First-principles data

Within DFT (r2SCAN), the Ru-Pt-Cu-Al compound RuPtCuAl3 (space group Cmmm, orthorhombic) (2:2 superlattice) is found to have an average distance from Pt to its 14 nearest neighbors of 2.810 Å.